W cluster with 5 atoms on Ti(0001), lowest form found, unreacted with the surface by DFT-PBEsol (remark: the same calculation in r2SCAN+rVV10 missed its lab check; rests on an intact structure that is metastable against reacting with the surface; the program warned about an electronic state; the slab's magnetism may be an artefact) => energy to split into adsorbed clusters of 3 and 2 atoms 1.37 eV
the aqueous cleavage of the Si-H bond of SiH2(GeH3)-H (a cluster model of SiGe) by F⁻, 3 further explicit waters, etchant at 1 mol/L, associative path by LC-ωPBE-D3(BJ)/SMD//B3LYP-D4 (remark: this method missed its lab check; the change with temperature is unreliable) => log10 of the Eyring rate per bond in s⁻¹ (80 °C, 1 mol/L of etchant) -6.4
hydrolysis of the Si-Si bond in Si(OH)3-SiH3 (a cluster model of silicon) in aqueous solution, 6 further explicit waters, in pure water, associative path by LC-ωPBE-D3(BJ)/SMD//B3LYP-D4 (remark: this method missed its lab check; the change with temperature is unreliable) => log10 of the Eyring rate per bond in s⁻¹ (80 °C, in pure water) -3.5, log10 of the Eyring rate per bond in s⁻¹ (160 °C, in pure water) -2.2
a-In–Ga–Zn–O with cation ratio In:Ga:Zn = 1:3:6, Ga atom (neighbours O at 1.84, 1.86 and 1.90 Å; H at 1.53 Å; nearest metal Zn at 2.99 Å; 1.53 Å from the defect) at an O vacancy holding two H (charge 0; as two H on metals; the missing O was bonded to 1 In, 1 Ga and 1 Zn; nearest metals Ga at 2.2 Å, Zn at 2.2 Å, In at 2.3 Å, Zn at 3.3 Å and Zn at 3.5 Å) by r²SCAN ΔSCF (remark: not checked against measurements; a learned potential made the glass) => core-level Ga 2p binding-energy shift (relative to its element's mean in the defect-free film) -0.25 eV